compound	space group	case	method	result
BaRh2Ge4S6	Pbca	-	r²SCAN+rVV10	elastic shear modulus 52 GPa; Young's modulus E 129 GPa
hexagonal ThNi2H6	P6/mmm	(11-20) facet, no spin	DFT-r2SCAN	surface energy 1.1 J/m2
orthorhombic Ba2Ta2O7	Cmcm	-	DFT-r2SCAN	total magnetic moment per atom 0.0 μB/atom
tetragonal PtO	-	(211) facet	r²SCAN+rVV10	surface energy 1.5 J/m2
tetragonal LaMn2Si2	I4/mmm	-	DFT-r2SCAN	bulk modulus B 87 GPa
orthorhombic ZnAlAsSe	Pmm2	-	DFT-r2SCAN	formation enthalpy -0.7 eV atom⁻¹
monoclinic Cu3AsSe2S2	C2	-	DFT-HSE06	computed band gap 0.2 eV
Ca2Pd4Ge3	Cmce	(150) surface	DFT-r2SCAN	work function Φ 3.6 eV
Mg4VO5	C2/m	-	r²SCAN+U	computed minimum vertical gap between the valence and conduction bands 2.73 eV
irarsite (IrAsS)	P213	-	DFT-r2SCAN	bulk modulus B 182 GPa
orthorhombic LuNiSn2	Cmcm	no spin	DFT-r2SCAN	volume 21 Å³ per atom
tetragonal Ba2Ca2Sb2O	I4/mmm	-	derived from diffusion Monte Carlo on cohesion (with LDA's fixed nodes) and from the RPA on formation and cohesion (on r²SCAN's orbitals)	RPA underestimation of the cohesive energy 0.05 eV atom⁻¹
diaspore-type ScO(OH)	-	-	DFT-HSE06	computed band gap 6.5 eV
ScTeS	Cmcm	-	r²SCAN+rVV10	total magnetic moment per atom 0.0 μB/atom
rhombohedral Zn3MnCr8Se16	R3m	-	DFT-r2SCAN	formation enthalpy -0.9 eV atom⁻¹
orthorhombic MgSe2O5	Pbcn	-	DFT-HSE06	computed band gap 4.4 eV